DFT results

| compound | space group | method | elastic Debye temperature θ_D [K] |
|---|---|---|---|
| Ba4N2FCl | R-3m | HSE | 231.3 |